At the B3LYP-D4/C-PCM with 12 explicit outer waters level, [NiBr(H2O)5]+ in aqueous media (octahedral structure, 2S + 1 = 3) shows an average nickel–bromine bond length of 2.613 angstrom, an average nickel–water bond length of 2.105 angstrom, a count of donated hydrogen bonds to outer-sphere water of 9 and a nHB accepted from outer-shell waters of 7.